PBEsol at r2SCAN's lattice gives the C_Si-H_i associate in diamond cubic silicon (Fd-3m) (charge +1, C3v symmetry, local vibrational mode: the 2nd highest of 4, a bend or wag of H across its bond to C, 2-fold degenerate) a harmonic vibrational frequency (64-site supercell) of 846 cm^-1. r2SCAN+rVV10 predicts that a gain peak (mostly the C-H stretch of CH bonded to two C and Ru; the higher in wavenumber of 2 such) in the infrared difference spectrum (after less before, reacting groups only, field normal to the surface, 20 cm-1 line width) of the step O-H* + Ru(EtCp)(dmpd) → O-Ru(EtCp)* + Hdmpd (dmpd = 2,4-dimethylpentadienyl) on α-cristobalite SiO2(101) with a single-silanol density of 4.9 nm⁻² (A_cell = 1.6 nm²) (remark: such values missed their lab check in r2SCAN+rVV10; the product may have lower forms) has a band position (harmonic approximation) of 3211 cm^-1.